DFT results

Within r2SCAN+rVV10 with HSE06 band edges, antisite In on the Ba sublattice (In_Ba) in BaIn2Se4 (space group Fddd) (Wyckoff position 8a (0.12, 0.12, 0.12)) is found to have a (+1/0) thermodynamic transition level above the valence band edge of 1.03 eV, a (+1/0) thermodynamic transition level below the conduction band edge of 1.64 eV, a (0/-1) thermodynamic transition level above the valence band edge of 1.31 eV and a (0/-1) thermodynamic transition level below the conduction band edge of 1.36 eV.
Within DFT-HSE06, a SrIr2O6(0001) slab (space group P-31m) (top layer a half layer of Sr, then 3 O, from the bulk band edges) is found to have an E_vac − E_VBM of 3.82 eV.
Within r2SCAN with HSE06 band edges, a S-on-N substitution (S_N) in Sr2O(CN2) (space group R-3m) (remark: further charges may be stable) is found to have a zero-phonon line (ZPL) for hole capture at q = -1 of 2.70 eV, a relaxation energy for hole capture in charge state -1 of 1.82 eV, a mean phonon energy ħω for hole capture at q = -1 of 30 meV, a classical activation barrier to radiationless hole capture at a centre of charge -1 of 0.11 eV, a luminescence peak if a centre of charge -1 captures a hole radiatively of 0.88 eV and a luminescence band width at room temperature for capture of a hole by the defect with charge -1 of 0.76 eV.
a ZnAu2F8(011) slab (space group P21/c) (top layer F, then F, Au, F and F, from the bulk band edges) was studied in DFT-HSE06, where its E_vac − E_VBM equals 10.71 eV.
Within DFT-HSE06, a pyrite FeS2(100) slab (space group Pa-3) (top layer S, then Fe, from the bulk band edges) is found to have an EA of 4.04 eV.
ZnInGaO4 (space group Cmcm) was studied in DFT-r2SCAN, where its formation energy per atom equals -1.84 eV atom⁻¹.
Within DFT-HSE06, a pair made of a Mg-on-Ga substitution and a Si-on-Ga substitution (Mg_Ga–Si_Ga) in hexagonal GaN (remark: shallow levels aren't counted) is found to have an only stable charge state of 0 e.
a SrAs2O4(100) slab (space group C2) (top layer 2 As, then 2 O) was studied in r2SCAN+rVV10, where its outward relaxation of surface As atoms relative to the slab center equals 0.01 Å.